First-principles data

| formula | symmetry | theory | mean electron effective mass [electron masses] |
|---|---|---|---|
| monoclinic Ag4BeF6 | #9 | r2SCAN | 0.63 |